First-principles data

Compound, Symmetry, Theory, Result, expt.
SeS₂, "P1, #1", r2SCAN and r2SCAN+rVV10, electronic dielectric constant 5.18; ionic permittivity 0.21; RI 2.28; birefringence 0.395; sub-bandgap reflectance 0.152; high-frequency polarizability α_∞ 11.4 Å³ per formula unit, -
Ti₂VO₃(PO₄), "P1, #1", HSE06, electronic dielectric constant 4.09; RI 2.02; birefringence 0.160; sub-bandgap reflectance 0.114; high-frequency polarizability α_∞ 15.9 Å³ per formula unit, -
CrTiWO₆, "P4₂nm, #102", r2SCAN+U and HSE06, electronic dielectric constant 6.43; ionic permittivity 28.3; RI 2.54; birefringence 0.226; sub-bandgap reflectance 0.189; high-frequency polarizability α_∞ 14.7 Å³ per formula unit, -
MnB2S4O16, P21/c, HSE06, electronic dielectric constant 2.40; RI 1.55; birefringence 0.024; sub-bandgap reflectance 0.046; high-frequency polarizability α_∞ 21.4 Å³ per formula unit, -
Al(OH)3, P212121, r2SCAN, electronic dielectric constant 2.70; ionic permittivity 3.78; RI 1.64; birefringence 0.023; sub-bandgap reflectance 0.059; high-frequency polarizability α_∞ 4.05 Å³ per formula unit, "Al(OH)3 (gibbsite, P21/c): refractive index 1.566 (at 589 nm); Al(OH)3 (hydrargillite (gibbsite), P21/c): size of the birefringence 0.023"
Cu₂VO₃(AsO₄), "Cm, #8", HSE06, electronic dielectric constant 3.83; RI 1.96; birefringence 0.185; sub-bandgap reflectance 0.105; high-frequency polarizability α_∞ 16.1 Å³ per formula unit, -
BiScO₄, "Cmmm, #65", HSE06, electronic dielectric constant 4.79; RI 2.19; birefringence 0.267; sub-bandgap reflectance 0.139; high-frequency polarizability α_∞ 10.3 Å³ per formula unit, -
cubic SrSnO₃, "Pm3̄m, #221", HSE06, electronic dielectric constant 3.71; RI 1.93; birefringence 0.000; sub-bandgap reflectance 0.100; high-frequency polarizability α_∞ 7.59 Å³ per formula unit, -
MnPdO₄, "C2/m, #12", HSE06, electronic dielectric constant 7.50; RI 2.74; birefringence 1.318; sub-bandgap reflectance 0.216; high-frequency polarizability α_∞ 10.7 Å³ per formula unit, -
Sr₄GeTe₅, "I4, #79", HSE06, electronic dielectric constant 6.61; RI 2.57; birefringence 0.131; sub-bandgap reflectance 0.194; high-frequency polarizability α_∞ 55.2 Å³ per formula unit, -
ZnCN₂, "R3̄m, #166", HSE06, electronic dielectric constant 4.24; RI 2.06; birefringence 0.721; sub-bandgap reflectance 0.120; high-frequency polarizability α_∞ 5.25 Å³ per formula unit, -
VIrSn, "F4̄3m, #216", HSE06, electronic dielectric constant 22.3; RI 4.72; birefringence 0.000; sub-bandgap reflectance 0.423; high-frequency polarizability α_∞ 11.6 Å³ per formula unit, -
CdZnSi2P4, I-4, HSE06, electronic dielectric constant 8.98; RI 3.00; birefringence 0.009; sub-bandgap reflectance 0.250; high-frequency polarizability α_∞ 27.9 Å³ per formula unit, -
MgZn2MoN4, I-42m, HSE06, electronic dielectric constant 5.94; RI 2.44; birefringence 0.160; sub-bandgap reflectance 0.175; high-frequency polarizability α_∞ 14.6 Å³ per formula unit, -
Na₆WP₄, "P6₃mc, #186", r2SCAN, electronic dielectric constant 5.68; ionic permittivity 3.82; RI 2.38; birefringence 0.127; sub-bandgap reflectance 0.167; high-frequency polarizability α_∞ 37.4 Å³ per formula unit, -
AgV₂F₁₂, "P1̄, #2", r2SCAN+rVV10 and HSE06, electronic dielectric constant 2.77; ionic permittivity 3.61; RI 1.66; birefringence 0.119; sub-bandgap reflectance 0.062; high-frequency polarizability α_∞ 17.0 Å³ per formula unit, -
NdVO₃, "P1̄, #2", HSE06, electronic dielectric constant 4.91; RI 2.22; birefringence 0.125; sub-bandgap reflectance 0.143; high-frequency polarizability α_∞ 8.04 Å³ per formula unit, -
KH₇C₃O₃, "C2/m, #12", HSE06, electronic dielectric constant 2.43; RI 1.56; birefringence 0.022; sub-bandgap reflectance 0.048; high-frequency polarizability α_∞ 9.21 Å³ per formula unit, -
MgFeTeO₆, "P312, #149", HSE06, electronic dielectric constant 4.82; RI 2.20; birefringence 0.498; sub-bandgap reflectance 0.140; high-frequency polarizability α_∞ 13.3 Å³ per formula unit, -
zinc-blende CdSe, F-43m, HSE06, electronic dielectric constant 6.08; RI 2.47; birefringence 0.000; sub-bandgap reflectance 0.179; high-frequency polarizability α_∞ 8.52 Å³ per formula unit, "CdSe (P63mc): refractive index 2.5 (infrared transparency range), size of the birefringence 0.019 (single crystal, positive uniaxial); CdSe (wurtzite, P63mc): electronic permittivity 6.1 (directional average)"
TiOBr, "Pmmn, #59", r2SCAN+U+rVV10 and HSE06, electronic dielectric constant 4.10; ionic permittivity 7.12; RI 2.02; birefringence 0.162; sub-bandgap reflectance 0.115; high-frequency polarizability α_∞ 6.86 Å³ per formula unit, -
Mn₁₃Al₄Sb₂Si₂O₂₈, "C2/m, #12", HSE06, electronic dielectric constant 3.50; RI 1.87; birefringence 0.039; sub-bandgap reflectance 0.092; high-frequency polarizability α_∞ 61.9 Å³ per formula unit, "refractive index 1.95 (katoptrite, single crystal, at 589 nm, middle principal value)"
C₁₆H₁₀CdCl₂N₁₀S₂, "P1̄, #2", HSE06, electronic dielectric constant 2.90; RI 1.70; birefringence 0.327; sub-bandgap reflectance 0.068; high-frequency polarizability α_∞ 47.2 Å³ per formula unit, -
Cs₃Lu₂Cl₉, "R3̄c, #167", r2SCAN and r2SCAN+rVV10, electronic dielectric constant 2.82; ionic permittivity 3.34; RI 1.68; birefringence 0.000; sub-bandgap reflectance 0.064; high-frequency polarizability α_∞ 38.4 Å³ per formula unit, -